DFT results

compound & space group & case & method & remark & result \\
\hline
Sn2SiGe3 & Cmc21 & - & PET-MAD-S 1.6 (machine-learned potential) & - & bulk modulus B0 58 GPa \\
monoclinic Sn2Ge3Se2Te3 & Cm & (010)-oriented surface, 8.3 Å thick layer & DFT (PBEsol) & - & surface energy per unit area 0.26 J/m2 \\
tetragonal Ta3W2Cr3N4 & P4mm & - & DFT-LDA & - & density of states within about 0.4 eV of the Fermi energy 0.392 states/eV per atom \\
Zr2SiGe & Pmn21 & - & PET-MAD-S 1.6 (machine-learned potential) & without LO-TO splitting & top zone-centre optical mode 329 cm^-1 \\